{"formula": "Nb2W3Si3C8", "sg": "P3m1", "xc": "HSE", "C33 [GPa]": 429.1, "C44 [GPa]": 33.16, "isotropic Poisson ratio (VRH)": 0.368}